Calculated properties

crystal, case, method, remark, result
amorphous indium gallium oxide with an atomic In:Ga ratio of 3:1, "In atom (bonded to 5 O; to 4 O without the defect; 3.32 Å from the defect) at interstitial H (charge -1; as a hydroxyl; nearest metals Ga at 2.3 Å, In at 2.6 Å, In at 2.8 Å, Ga at 3.0 Å and In at 3.3 Å)", LAK on r2SCAN geometries, "such values missed their lab check, which had only other elements; a learned potential made the glass; the structure isn't a minimum in HSE06; it may ionize in a larger cell; metals trap two of the electrons, and in HSE06 such forms are almost never as stable as charge +1; includes a lasting rearrangement of the glass", quadrupole coupling C_Q of ¹¹⁵In -130 MHz
a-In–Ga–Zn–O with cation ratio In:Ga:Zn = 5:1:3, "In atom (bonded to 6 O; 2.56 Å from the defect) at an O vacancy (charge +2; the missing O was bonded to 3 In and 1 Zn; nearest metals Zn at 2.2 Å, In at 2.4 Å, In at 2.5 Å, In at 2.6 Å and In at 3.0 Å)", r2SCAN meta-GGA, "such values missed their lab check, which had only other elements; a learned potential made the glass", quadrupole coupling C_Q of ¹¹⁵In 180 MHz; field-gradient asymmetry η 0.86
a-In–Ga–Zn–O with cation ratio In:Ga:Zn = 2:3:1, "In atom (bonded to 5 O at 2.09 to 2.21 Å), defect-free, quenched sample 7", HSE06 on r2SCAN geometries, "such values missed their lab check, which had only other elements; a learned potential made the glass", quadrupole coupling C_Q of ¹¹⁵In 276 MHz
a-In–Ga–Zn–O with cation ratio In:Ga:Zn = 3:1:1, "In atom (bonded to 5 O at 2.07 to 2.32 Å), defect-free, quenched sample 8", HSE06 on r2SCAN geometries, "such values missed their lab check, which had only other elements; a learned potential made the glass", quadrupole coupling C_Q of ¹¹⁵In 229 MHz